First-principles data

bare Mo(110), surface Mo atom (bonded to 10 Mo, and to Se of the adsorbate; 0.1 Å above the adsorbate-free surface's top heavy atom; one of 2 alike) beside intact adsorbed H2Se, coverage 0.89 per nm² by r2SCAN+rVV10 (remark: at best metastable, as a reacted form is lower) -> minimum Mo–Mo bond length 2.67 Å, d_max(Mo–Mo) 3.18 Å, Mo–Se(ads) bond length 2.59 Å